BaAu₆Ge (space group R3̄m, no. 166); MACE-MPA-0 (machine-learned potential); G_H: 11.41 GPa; Young's modulus E in the Hill approximation: 32.52 GPa; elastic constant C11: 108.8 GPa; elastic constant C12: 65.82 GPa; elastic constant C13: 55.53 GPa; elastic constant C33: 90.32 GPa
CuMoO4 (space group Cmcm); DFT-PBEsol; G_H: 32.29 GPa; Young's modulus E in the Hill approximation: 83.82 GPa; largest on-site spin moment: 0.625 μ_B; ν_H: 0.298; speed of sound (longitudinal, polycrystalline): 4.795 km/s; S-wave velocity of the polycrystalline material: 2.572 km/s
PdPt5CoAl2 (space group Fmm2); EAM (force field); G_H: 65.08 GPa; Young's modulus E in the Hill approximation: 178.4 GPa; ω_max(Γ) of the simulation cell: 301.2 cm⁻¹; ν_H: 0.371; speed of sound (longitudinal, polycrystalline): 4.581 km/s; S-wave velocity of the polycrystalline material: 2.075 km/s
Be₂Cd₂Sn₃PbAs₈ (space group C2, no. 5); PET-OMAD-S (machine-learned potential); G_H: 26.16 GPa; Young's modulus E in the Hill approximation: 67.95 GPa; ω_max(Γ) of the simulation cell: 506.3 cm⁻¹; mixing energy relative to BeCdSn₂As₄ and BeCdPb₂As₄ in the I4̄ structure: -2.268 meV/atom; ν_H: 0.299; speed of sound (longitudinal, polycrystalline): 3.957 km/s
SrCa2Al (space group P4/mmm); SevenNet-0 (machine-learned potential); G_H: 4.23 GPa; Young's modulus E in the Hill approximation: 11.66 GPa; elastic constant C11: 26.38 GPa; elastic constant C12: 11.68 GPa; elastic constant C13: 17.24 GPa; elastic constant C33: 16.08 GPa
IrRhCo₂Al₄ (space group P4/mmm, no. 123); MACE-MPA-0 (machine-learned potential); G_H: 109.1 GPa; Young's modulus E in the Hill approximation: 278.3 GPa; elastic constant C11: 321.1 GPa; elastic constant C12: 148.8 GPa; elastic constant C13: 152.4 GPa; elastic constant C33: 313.4 GPa
ZrCrGe (space group P6̄2m, no. 189); PET-OMat-S (machine-learned potential); G_H: 72.61 GPa; Young's modulus E in the Hill approximation: 185.8 GPa; elastic constant C11: 247.7 GPa; elastic constant C12: 85.78 GPa; elastic constant C13: 117.5 GPa; elastic constant C33: 152.2 GPa
Mg₂ZnCd₂HgTe₆ (space group Cm, no. 8); PET-OMat-S+D3(BJ) (machine-learned potential); G_H: 12.81 GPa; Young's modulus E in the Hill approximation: 34.71 GPa; ω_max(Γ) of the simulation cell: 263.7 cm⁻¹; mixing energy relative to Mg₃Cd₂HgTe₆ and Zn₃Cd₂HgTe₆ in the Cm structure: 3.451 meV/atom; ν_H: 0.355; speed of sound (longitudinal, polycrystalline): 3.229 km/s